First-principles data

monoclinic ZrO2 (P2_1/c, no. 14), vacancy-Sr pair (V_{O}–Sr_{Zr}), charge +1, spin 1/2, on the O site with 3 Zr at a mean 2.09 Å, about C1 symmetry, nucleus: O with 4 Zr at 2.17 to 2.27 Å, 2.82 Å from the atom with the most spin
functional: r²SCAN on HSE06 geometries
remark: this charge is never the stable one; in a test radical the isotropic part was over 25% off the all-electron value
isotropic ¹⁷O hyperfine coupling a: -5.04 MHz
axial ¹⁷O hyperfine coupling b (A∥ = a + 2b): -4.30 MHz

α-Al2O3, substitutional Pd impurity at the Al site (Pd_{Al}), charge 0, spin 1/2, about C1 symmetry, nucleus: O with 3 Al at 1.87 to 2.02 Å and 1 Pd at 2.01 Å, 2.01 Å from the atom with the most spin, mean of 3 alike
functional: HSE06
isotropic ¹⁷O hyperfine coupling a: -17.1 MHz
axial ¹⁷O hyperfine coupling b (A∥ = a + 2b): -4.64 MHz
quadrupole coupling eQVzz/h of ¹⁷O: -4.30 MHz
field-gradient asymmetry η: 0.74
net spin on the atom (in its Voronoi cell): 0.021 electrons
net s spin on the atom (in its PAW sphere): 0.002 electrons